Simulation summary

Task: estimate the GGA-PBEsol result for Pt2Si [P-62m] (remark: without LO-TO splitting).
Answer: highest zone-center phonon 389 cm-1

Q: What does DFT-LDA give for CsCl-type CaHg [Pm-3m] (remark: without LO-TO splitting)?
A: The highest zone-center phonon is 141 cm-1.